Simulation summary

tetragonal Ga1 Ni1 Se2 [P$\bar{4}$m2], at 6 GPa
functional: mBEEF
calculated band gap: 0.00 eV